Formula	Symmetry	Case	Theory	Remark	CBM effective mass [m_0]
Rb2TaNbO6	Pmm2	at 10 GPa	DFT-r2SCAN	-	0.44
Zn2HfSiO6	R3	-	vdW-DF	-	0.36
K4InTaCl12	R-3m	+3% biaxial strain in the (0001) plane, other dimensions held	DFT-PBEsol	doubtful	2.16
HfGe₅N₈	I4̄	-	DFT-PBE	-	0.20